formula & space group & system & theory & remark & result & measured \\
\hline
NbZrSi2O8 & I-4 & - & MACE-MPA-0 (machine-learned potential) & - & volume 10.0 Å³/atom & - \\
trigonal Mo1 Se1 Te1 & #156 & +1.5% [11$\bar{2}$0]/[0001] shear strain & HSE06@PBE & - & calculated band gap 0.63 eV & - \\
La2NiGaSb4 & P-4m2 & - & PBE & - & density 7.250 g/cm³; mean distance to the nearest neighbour 2.982 Å; lattice constant a 4.454 Å; lattice constant c 10.31 Å; mean distance from the Ga site to its 4 nearest neighbours 2.734 Å & - \\
monoclinic Br2 Cl2 Nb1 & #8 & - & PBE & doubtful: it includes the strain energy of another functional's geometry & formation energy -1.19 eV/atom & - \\
CaF2-type nickel disilicide & - & (001) plane strained biaxially by +2.4% & MACE-MPA-0 (machine-learned potential) & - & energy relative to the unstrained cell 8.620 meV/atom; mean in-plane stress, positive in tension 4.228 GPa & - \\
Al4PAs2Sb & Pm & +2.4% uniaxial strain along [001] & MACE-MPA-0 (machine-learned potential) & - & volume 24.2 Å³/atom & - \\
cubic molybdenum monocarbide & - & lattice parameters set to NbC values & PBEsol & without LO-TO splitting & highest zone-center phonon frequency 295 cm-1 & - \\
orthorhombic Br1 Cl3 K4 & #47 & - & LAK & - & calculated smallest direct gap 5.800 eV & - \\
hexagonal Ni2In & P63/mmc & - & PBEsol & doubtful & density of states within about 0.2 eV of the Fermi level 0.660 states/eV per atom & - \\
monoclinic Nb1 O5 Ta1 & #6 & - & PBEsol & doubtful & hole mass (harmonic mean over directions) 2.156 m_e & - \\
alpha-tungsten carbide & - & (0001) plane strained biaxially by -1% & PBE & - & lattice constant a 2.895 Å; lattice constant c 2.861 Å; density 15.66 g/cm³; mean distance to the nearest neighbour 2.200 Å; shortest distance from W to its first shell of neighbours 2.200 Å; longest distance from W to its first shell of neighbours 2.200 Å & unstrained WC (P-6m2): a = 2.906, c = 2.837 Å (X-ray diffraction), density 15.63 g/cm³ (given as specific gravity) \\
rhombohedral Al3 In1 O6 & #146 & (0001) plane strained biaxially by +2.4% & MACE-MPA-0 (machine-learned potential) & - & energy relative to the unstrained cell 15.77 meV/atom; mean in-plane stress, positive in tension 10.40 GPa & - \\
orthorhombic Hf1 Mo1 O5 & #31 & +2.4% [010] uniaxial strain, lateral dimensions fixed & HSE06@PBE & - & calculated band gap 2.37 eV & - \\
γ′-TaCo$_{3}$ & - & at p = 1.5 GPa & r2SCAN & - & density of states within about 0.2 eV of the Fermi level 0.683 states/eV per atom; mean Fermi velocity 3.016 10⁵ m/s & - \\
orthorhombic C1 Pb1 Si1 Sn1 & #25 & lattice parameters set to GeSiCSn values & r2SCAN+rVV10 & - & density of states within about 0.2 eV of the Fermi level 0.245 states/eV per atom & - \\
hexagonal Cs1 Li1 Te2 & #194 & - & PBEsol & - & calculated band gap 0.00 eV & - \\
wurtzite MgSe & P63mc & - & PBE & - & volume 26.9 Å³/atom & - \\
MgSnO3 & R32 & - & PBE & - & density 5.459 g/cm³; mean distance to the nearest neighbour 2.062 Å; lattice constant a 5.300 Å; lattice constant c 14.33 Å; mean distance from the Mg site to its 6 nearest neighbours 2.145 Å & - \\
orthorhombic Si8 Ta1 Ti3 & #25 & - & PET-OMAD-S (machine-learned potential) & - & formation energy -0.61 eV/atom & - \\
hexagonal Ba1 Mn2 O6 Sr1 & #187 & [1$\bar{1}$00] axis strained uniaxially by -1.2% & MACE-MPA-0 (machine-learned potential) & not the ground state & energy relative to the unstrained cell 0.842 meV/atom; uniaxial stress, positive in tension -1.643 GPa & - \\
corundum vanadium sesquioxide & - & (0001) plane strained biaxially by +1.5% & LDA & - & largest spin moment on one atom 0.928 μB & unstrained V2O3 (R-3c): ordered moment 1.2 μB (for V) \\
tetragonal As1 O8 P1 Y2 & #119 & - & PBEsol & - & formation energy -2.81 eV/atom & - \\
cubic Cd1 Cu1 & #221 & - & optB88-vdW & - & volume 16.3 Å³/atom & - \\
Fe3Ir4Ni2Si3 & P-3m1 & - & r2SCAN & - & net magnetic moment 0.98 μB/atom & - \\
Al4PSb2As & Pmm2 & at 8 GPa & LDA & - & volume 22.3 Å³/atom & - \\
hexagonal barium manganite (BaMnO$_{3}$) & #186 & (0001) in-plane biaxial strain of +1.5%, no out-of-plane cell relaxation & PBEsol & - & mean distance to the nearest neighbour 2.083 Å; shortest distance from Ba to its first shell of neighbours 2.821 Å; longest distance from Ba to its first shell of neighbours 3.630 Å & - \\
trigonal Pt2 Se6 Zr1 & #164 & - & PBE & - & density of states within about 0.2 eV of the Fermi level 0.148 states/eV per atom & - \\
orthorhombic Nb1 S8 Ta2 V1 & #47 & (001) plane strained biaxially by -1% & RPBE & - & density of states within about 0.4 eV of the Fermi level 0.521 states/eV per atom; spin polarisation near the Fermi level 19.82 %; largest spin moment on one atom 1.246 μB & - \\
orthorhombic C1 Hf2 N2 Ti1 & #44 & (001) plane strained biaxially by +0.75% & SevenNet-0 (machine-learned potential) & - & volume 11.4 Å³/atom & - \\
trigonal Cd1 Mg3 S6 Zn2 & #156 & - & MACE-MPA-0+D3(BJ) (machine-learned potential) & - & lowest optical phonon at the zone centre (negative if imaginary) 27.35 cm⁻¹ & - \\
SnC3Si & R3m & - & PBE & - & formation energy 0.85 eV/atom & - \\
tetragonal Co1 Ni1 Si4 & #123 & (001) plane strained biaxially by +1% & PBEsol & - & lattice constant a 3.808 Å; lattice constant c 5.275 Å; density 4.991 g/cm³; mean distance to the nearest neighbour 2.309 Å; shortest distance from Co to its first shell of neighbours 2.305 Å; longest distance from Co to its first shell of neighbours 2.305 Å & - \\